Simulation summary

Within DFT-PBEsol, ScBe5 in P6/mmm (r2SCAN structure) is found to have a ballistic-limit conductance per cross-sectional area, current crossing the (0001) plane of 0.580 ×10¹⁵ S/m², a ballistic-limit conductance per cross-sectional area, current crossing the (10-10) plane of 0.597 ×10¹⁵ S/m², a ballistic-limit conductance per cross-sectional area, current crossing the (11-20) plane of 0.621 ×10¹⁵ S/m² and a ballistic-limit conductance per cross-sectional area, current crossing the (10-11) plane of 0.651 ×10¹⁵ S/m². Within HSE06 ΔSCF, a Si atom (bonded to 4 O at 1.56 to 1.79 Å; 2.8 Å from the defect's centre; 0.4 Å into the amorphous Al2O3 from the interface) at an O vacancy (charge +2; 0.6 Å into the amorphous Al2O3 from the interface) in a stack of non-crystalline Al2O3 layer over a non-crystalline SiO2 underlayer (remark: atoms' shifts narrowly missed their lab check; one small model of the interface; the frozen core made Si's shifts 12% too large in test molecules; includes this model's interface dipole) is found to have an EB − ⟨EB⟩ for Si 2p (average taken inside the amorphous SiO2 without the defect) of 1.38 eV. The reaction O-H* + TiBr4 → O-TiBr3* + HBr at a full inhibitor layer of (dimethylamino)trimethylsilane (bound by SiMe3(NMe2) + H* → SiC3H9* + C2H7N; 0.7 per nm²) on methylated amorphous SiO2 with 2.8 × 10¹⁴ Si-CH3/cm² and 1.4 × 10¹⁴ OH/cm² (SiOCH model) (supercell area of 1.45 nm²) was studied in HSE06-D3(BJ)//r²SCAN+rVV10 (remark: not checked against measurements; one patch of a glass that a learned potential made; the slab may have a lower form), where its TS energy relative to separated reactants equals 0.36 eV, its activation barrier relative to the adsorbed state equals 1.11 eV, its inhibitor-induced shift in transition-state energy (inhibited minus uninhibited surface, each at its best site) equals 0.56 eV, its final-state energy with products adsorbed, relative to reactants at infinite separation equals -0.21 eV and its ΔE_rxn (separated reactants → separated products) equals 0.27 eV. the gas-phase reaction B(OEt)3 + NH3 → B(NH2)(OEt)2 + EtOH was studied in transition-state theory on ωB97M(2)//PBE0-D3(BJ) (remark: not checked against measurements; the barrier from the reactants' complex may be much higher), where its log10 of the reaction frequency per molecule (s⁻¹) in 100 Pa of co-reactant at 200 °C equals -9.6, its log10 of the reaction frequency per molecule (s⁻¹) in 100 Pa of co-reactant at 300 °C equals -7.5 and its log10 of the reaction frequency per molecule (s⁻¹) in 100 Pa of co-reactant at 400 °C equals -6.0. Within transition-state theory on HSE06-D3(BJ)//r²SCAN+rVV10, bis(ethylcyclopentadienyl)ruthenium adsorbed on a full inhibitor layer of butanethiol (bound by BuSH + OH* → C4H9S* + H2O; 2.7 per nm²) on amorphous TiO2 with 4.1 OH/nm² (supercell area of 1.46 nm²) (remark: not checked against measurements; one patch of a glass that a learned potential made; with estimated vibrations) is found to have an Arrhenius parameter Ea of molecular desorption at 250 °C of 0.82 eV, a log10 k_des (k_des in s⁻¹) for desorption of the intact molecule at 150 °C of 8.5, a log10 k_des (k_des in s⁻¹) for desorption of the intact molecule at 250 °C of 10.3 and a log10 k_des (k_des in s⁻¹) for desorption of the intact molecule at 350 °C of 11.6. the fcc-Ir(111)/bcc-W(110) (4 ML)/fcc-Ir(111) junction (bottom-up layer order, 15:14:15 surface meshes in the common cell, largest strain 1.8%, in-plane misorientation of close-packed rows 11° between layers 1 and 2 and 11° between layers 2 and 3, crystal axes of the two leads aligned) was studied in RPBE (remark: the same calculation in r2SCAN missed its lab check; an idealized interface), where its work of adhesion between the tungsten and the upper iridium equals 4.71 J/m². molecular O2 trapped interstitially in an amorphous In/Ga/Zn oxide, In:Ga:Zn = 3:1:2 (void-adjacent site where it sits as triplet O2 in charge state 0, neither O bonded to a metal) was studied in DFT (r2SCAN) (remark: a learned potential made the glass; not checked against measurements, and a related check on crystals missed; one site in one model; includes a lasting rearrangement of the glass), where its acceptor level (0/1-) below Ec equals 0.99 eV. the gas-phase reaction Ga(OtBu)3 → Ga(OH)(OtBu)2 + Me2C=CH2 was studied in PBE0-D3(BJ) (remark: not checked against measurements), where its enthalpy of activation at 298 K (one step) equals 235.8 kJ mol⁻¹ and its activation entropy ΔS‡ at T = 298 K and p = 1 bar for a single step equals 26 J/(mol K). the reaction Ru(PhEt)(chd)* → Ru(cyclo[C(CHCH3)CHCHCHCHCH])(chd)* + H* on Ru(0001) precovered with 1.3 PhEt per nm² (1.59 nm² cell, PhEt: ethylbenzene, chd: 1,3-cyclohexadiene) was studied in harmonic transition-state theory on RPBE//rev-vdW-DF2 (remark: may be too fast, as any rise to the separated fragments isn't counted; the reactant is unbound in this method, so this means little), where its 200 °C forward rate constant, log10(k/s⁻¹) equals 3.0, its 300 °C forward rate constant, log10(k/s⁻¹) equals 4.7 and its 400 °C forward rate constant, log10(k/s⁻¹) equals 6.0. A C atom (bonded to 3 C and Ir) of gaseous (1,3-cyclohexadiene)(methylcyclopentadienyl)iridium (Ir(MeCp)(chd)) (molecule in isolation) was studied in r²SCAN on r²SCAN+rVV10 geometries, where its initial-state Bader charge of C (no core hole) equals -0.10 e and its Bader atomic charge q(C) in the core-hole final state, hole charge counted equals -1.18 e. bond cleavage in gaseous GaCl2(OH)⁻ yielding GaCl(OH)⁻ and a neutral Cl atom was studied in ωB97M-V//ωB97X-D3(BJ) (remark: not checked against measurements), where its ΔE_diss(0 K) equals 2.97 eV. Within rev-vdW-DF2, the sublimation 1/2 Al2(C2H7N2)2(Me)4(s) → AlC4H13N2(g) (C2H7N2 has SMILES CN(C)[NH-]) (molecular crystal, P-1, Z = 1 per primitive cell, hypothetical packing taken from the Ga analogue) (remark: this method missed its lab check on differences between like compounds; this functional's sublimation energies depend on the pseudopotentials) is found to have an electronic sublimation energy (no vibrational corrections) of 157.3 kJ mol⁻¹ and a heat of sublimation at 298 K of 149.8 kJ mol⁻¹.